Simulation summary

According to r²SCAN, Hf3S (space group Cmcm) has a ρ of 12.57 g cm⁻³, an energy above the convex hull of competing phases of 94 meV per atom, a crystal binding energy relative to isolated atoms of 6.34 eV/atom and an electronic DOS g(E_F) of 0.56 per eV per atom.
According to rev-vdW-DF2, rhombohedral PbCO3 (space group R32, #155) has a ρ of 5.90 g cm⁻³. Experimentally, PbCO3 (cerussite, Pnma) has a density of 6.6 g/cm³ (average for mineral).